Mg₆InSn (P6̄m2) by MACE-MPA-0 (machine-learned potential) => V/N 22.8 Å3/atom